Computed values

AFQMC run on BaCaTe2 [P4/mmm] finished: cohesive energy = 4.029 eV/atom
AFQMC run on AlHCl [I4/mmm] finished: cohesive energy = 2.749 eV/atom
AFQMC run on CsAlF4 [P4/mmm] finished: cohesive energy = 4.948 eV/atom
AFQMC run on InPS2Se2 [P1] finished: cohesive energy = 3.300 eV/atom